Simulation summary

r2SCAN+rVV10+SOC run on Y8PtGe3Te4 in R-3m, rhombohedral, Lu_Y (next to 3 Ge and 3 Te), on 1 of 16 sublattice sites (remark: doubtful: it includes the strain energy of another functional's geometry) finished: substitution energy = 0.36 eV